{"formula": "(10-10)-oriented NaClF2 surface", "sg": "No. 166", "case": "slab thickness = 7.5 Å", "xc": "HSE06", "remark": "doubtful: it includes the strain energy of another functional's geometry", "surface formation energy [J m-2]": 0.3}
{"formula": "Y2SSeH2", "sg": "P-3m1", "case": "(11-20) surface, 7.5 Å film", "xc": "PBEsol", "surface formation energy [J m-2]": 1.1}
{"formula": "(001)-oriented Sc3Au2Ga4 surface", "sg": "No. 12", "case": "slab thickness = 7.3 Å", "xc": "rev-vdW-DF2", "remark": "doubtful: it includes the strain energy of another functional's geometry", "surface formation energy [J m-2]": 1.2}
{"formula": "(001)-oriented Co8Cu surface", "sg": "No. 139", "case": "slab thickness = 3.5 Å", "xc": "PBEsol", "surface formation energy [J m-2]": 2.8}
{"formula": "SnC", "sg": "R-3m", "case": "(11-20) surface, 7.1 Å film", "xc": "PBEsol", "surface formation energy [J m-2]": 0.5}
{"formula": "(101)-oriented BaRh2B2 surface", "sg": "No. 139", "case": "slab thickness = 7.3 Å", "xc": "r²SCAN+SOC", "remark": "doubtful: it includes the strain energy of another functional's geometry", "surface formation energy [J m-2]": 1.4}
{"formula": "(100)-oriented AcHO2 surface", "sg": "No. 4", "case": "slab thickness = 12.7 Å", "xc": "r2SCAN", "surface formation energy [J m-2]": 0.6}
{"formula": "(110)-oriented Mg2AuAg surface", "sg": "No. 225", "case": "slab thickness = 9.2 Å", "xc": "r2SCAN", "surface formation energy [J m-2]": 1.0}
{"formula": "MgAgF4", "sg": "P21/c", "case": "(001) surface, 13.5 Å film", "xc": "HSE06", "remark": "doubtful: it includes the strain energy of another functional's geometry", "surface formation energy [J m-2]": 0.5}
{"formula": "(11-20)-oriented ordered Zr0.5Ti0.5B2 surface", "sg": "No. 191", "case": "slab thickness = 4.6 Å", "xc": "GAM", "remark": "doubtful: it includes the strain energy of another functional's geometry", "surface formation energy [J m-2]": 4.2}
{"formula": "(100)-oriented orthorhombic V2O5 surface", "sg": "No. 59", "case": "slab thickness = 8.8 Å", "xc": "vdW-DF3-opt2", "remark": "doubtful: it includes the strain energy of another functional's geometry", "surface formation energy [J m-2]": 0.8}
{"formula": "(010)-oriented SrSn2Te3 surface", "sg": "No. 12", "case": "slab thickness = 20.5 Å", "xc": "LDA", "surface formation energy [J m-2]": 0.6}
{"formula": "(111)-oriented NbW surface", "sg": "No. 227", "case": "slab thickness = 18.5 Å", "xc": "PBEsol+SOC", "surface formation energy [J m-2]": 3.2}
{"formula": "(11-20)-oriented In3Te surface", "sg": "No. 166", "case": "slab thickness = 4.1 Å", "xc": "PET-MAD-S 1.6 (machine-learned potential)", "surface formation energy [J m-2]": 0.3}
{"formula": "(110)-oriented La2RhSn4 surface", "sg": "No. 38", "case": "slab thickness = 6.5 Å", "xc": "r²SCAN+rVV10", "surface formation energy [J m-2]": 1.0}
{"formula": "(100)-oriented Fe2Pt4Ni3 surface", "sg": "No. 12", "case": "slab thickness = 7.8 Å", "xc": "EAM (force field)", "surface formation energy [J m-2]": 2.6}
{"formula": "(110)-oriented V3PdCu surface", "sg": "No. 107", "case": "slab thickness = 4.2 Å", "xc": "r²SCAN+SOC", "surface formation energy [J m-2]": 2.2}
{"formula": "(10-10)-oriented V5Cr surface", "sg": "No. 194", "case": "slab thickness = 4.3 Å", "xc": "r2SCAN", "surface formation energy [J m-2]": 2.7}
{"formula": "(100)-oriented WPtCu surface", "sg": "No. 129", "case": "slab thickness = 6.9 Å", "xc": "PET-OMat-S (machine-learned potential)", "surface formation energy [J m-2]": 2.4}
{"formula": "(110)-oriented AgCuIn2Bi2 surface", "sg": "No. 22", "case": "slab thickness = 4.8 Å", "xc": "LDA", "remark": "doubtful: it includes the strain energy of another functional's geometry", "surface formation energy [J m-2]": 0.5}
{"formula": "FeAl5", "sg": "Pmma", "case": "(001) surface, 13.9 Å film", "xc": "MACE-MPA-0 (machine-learned potential)", "surface formation energy [J m-2]": 1.1}
{"formula": "Pd3Cu2In", "sg": "Cmmm", "case": "(010) surface, 18.5 Å film", "xc": "SevenNet-l3i5 (machine-learned potential)", "surface formation energy [J m-2]": 0.9}
{"formula": "(110)-oriented Sc4AuSe3 surface", "sg": "No. 13", "case": "slab thickness = 9.8 Å", "xc": "HSE06", "remark": "doubtful: it includes the strain energy of another functional's geometry", "surface formation energy [J m-2]": 1.0}
{"formula": "Ca2Sn2AsP", "sg": "P4mm", "case": "(110) surface, 11.8 Å film", "xc": "PET-OMAD-S (machine-learned potential)", "surface formation energy [J m-2]": 0.4}
{"formula": "(10-10)-oriented Pb3CdS2Se2 surface", "sg": "No. 166", "case": "slab thickness = 3.6 Å", "xc": "PBEsol", "surface formation energy [J m-2]": 0.4}
{"formula": "HfTiGe4", "sg": "C2/m", "case": "(110) surface, 11.8 Å film", "xc": "PBEsol", "surface formation energy [J m-2]": 1.4}
{"formula": "Y3Ag2Al", "sg": "P-3m1", "case": "(10-10) surface, 8.7 Å film", "xc": "rev-vdW-DF2", "remark": "doubtful: it includes the strain energy of another functional's geometry", "surface formation energy [J m-2]": 1.2}
{"formula": "(010)-oriented PtPdTe2Se2 surface", "sg": "No. 7", "case": "slab thickness = 19.6 Å", "xc": "PBEsol", "surface formation energy [J m-2]": 0.4}
{"formula": "(11-20)-oriented NiPt surface", "sg": "No. 156", "case": "slab thickness = 8.0 Å", "xc": "HSE06", "remark": "doubtful: it includes the strain energy of another functional's geometry", "surface formation energy [J m-2]": 1.9}
{"formula": "(0001)-oriented Sr3As2 surface", "sg": "No. 164", "case": "slab thickness = 6.7 Å", "xc": "WC", "remark": "doubtful: it includes the strain energy of another functional's geometry", "surface formation energy [J m-2]": 0.5}
{"formula": "(110)-oriented Zr4RuRh surface", "sg": "No. 123", "case": "slab thickness = 9.3 Å", "xc": "r²SCAN+rVV10", "surface formation energy [J m-2]": 2.0}
{"formula": "(11-20)-oriented ScIn2N3 surface", "sg": "No. 156", "case": "slab thickness = 5.2 Å", "xc": "r2SCAN", "surface formation energy [J m-2]": 1.6}